PBE0-D3(BJ) predicts that gaseous BiCl2(OMe) has a Bi-Cl distance (centre to ligand) of 2.438 Å, a Bi-O distance (centre to ligand) of 2.028 Å, an intrinsic atomic orbital charge on the central Bi of 1.26 e and a Bader charge on the central Bi of 1.65 e.
ωB97X-D3(BJ) predicts that gaseous BiCl2 (name: bismuth dichloride) has a Bi-Cl distance (center to ligand) of 2.414 Å and a Cl-Bi-Cl angle of 98 degrees.